Simulation summary

[DFT-PBEsol] CsMg3CdSb3 (Pmm2) (remark: doubtful): mean electronic relative permittivity = 10.50, long-wavelength refractive index (mean over directions) = 3.240
[PBEsol+DMFT] VPt₇ (Fm3̄m), at 4 gigapascals: largest lasting moment of a d shell in the paramagnet = 1.278 μB, largest instantaneous moment of a d shell = 2.218 μB, mass enhancement of the quasiparticles = 1.405
[rev-vdW-DF2] A15 Nb3Si (Pm-3n), -2.25% biaxial strain in the (001) plane: density of states within about 0.2 eV of the Fermi level = 1.112 states/eV per atom
[r2SCAN+rVV10] ordered MoPtSe₂.₅Te₁.₅ (P3m1) (remark: without LO-TO splitting): top optical phonon = 260 cm⁻¹
[SevenNet-0 (machine-learned potential)] TaNb3W2Mo6 (Immm) (remark: without LO-TO splitting): top optical phonon = 218 cm⁻¹
[GLLB-SC] ordered Sn₀.₁₂₅Si₀.₈₇₅ (I4̄2m): theoretical band gap = 0.81 eV
[DFT-r2SCAN] MnGe2SeTe2 (Immm) (remark: not the ground state): net moment = 0.83 μB per atom
[DFT-r2SCAN] SrPtZnAs₂ (I4̄m2): energy of formation = -0.70 eV per atom
[PET-MAD-S 1.6 (machine-learned potential)] Al₂Nb₂C₃ (C2/m): bulk modulus = 191 GPa
[DFT-PBEsol] Fe₃Pt₂Pd (Imma), FM: density of states within about 0.4 eV of the Fermi level = 0.767 states/eV per atom, spin polarisation near the Fermi level = -38.06 %, largest spin moment on one atom = 2.872 μB
[DFT-HSE06] ZrRuCoAl (F-43m) (remark: doubtful: the cell isn't fully relaxed): theoretical band gap = 0.56 eV
[DD-RSH-CAM] C₁₇H₁₅NO₄ (P1), at 6 gigapascals: theoretical band gap = 4.24 eV
[PET-OMat-S (machine-learned potential)] TiOsPb (Cmcm): volume = 18.1 Å³ per atom
[DFT-PBEsol] CaWSe₄ (I4₁/a): onset of strong absorption (10 per μm) = 1.331 eV, reflectance at 589 nm = 35.19 %, refractive index at 589 nm = 3.257, extinction coefficient at 589 nm = 1.407, refractive index at 193 nm = 1.641, extinction coefficient at 193 nm = 1.380
[DFT-r2SCAN] Gd₂B₃C₂ (Cmmm), [001] axis strained uniaxially by +0.75%: net moment = 2.06 μB per atom
[SevenNet-l3i5 (machine-learned potential)] Fe5Co2Pt2Ni (P4mm), -2.4% biaxial strain in the (100) plane: volume = 12.1 Å³ per atom
[DFT (LDA)] Rb₂CdGeSe₄ (I4̄), same cell size and shape as K₂CdGeSe₄: hole mass (harmonic mean over directions) = 0.512 m_e
[DFT-PBEsol] ScHfCoZn (P4mm): theoretical band gap = 0.00 eV
[DFT-PBEsol] cubic antiperovskite Sr₃SiO (Pm3̄m): longitudinal speed of sound in a polycrystal = 5.126 km/s, transverse speed of sound in a polycrystal = 3.173 km/s, elastic Debye temperature = 356.6 K
[DFT-HSE06] Cu2ZnSiSSe3 (Cc): volume = 20.6 Å³ per atom
[DFT-HSE06] Ba₃GeSe₄ (P4/mmm): onset of strong absorption (10 per μm) = 2.012 eV, reflectance at 589 nm = 33.70 %, refractive index at 589 nm = 3.476, extinction coefficient at 589 nm = 0.968, refractive index at 193 nm = 2.084, extinction coefficient at 193 nm = 1.228
[MS-PBEl] TiCo2IrSi5 (P3m1) (remark: doubtful: it includes the strain energy of another functional's geometry): energy of formation = -0.46 eV per atom
[DFT-PBEsol] TaNb₂W₄Mo (R3̄m): elastic constant C33 = 408.8 GPa, elastic constant C44 = 123.7 GPa, Poisson's ratio (Hill average) = 0.319, longitudinal speed of sound in a polycrystal = 5.188 km/s, transverse speed of sound in a polycrystal = 2.675 km/s, elastic Debye temperature = 352.1 K
[DFT-r2SCAN] Mg₄La₄BiP₃O₂ (Amm2): bulk modulus = 82 GPa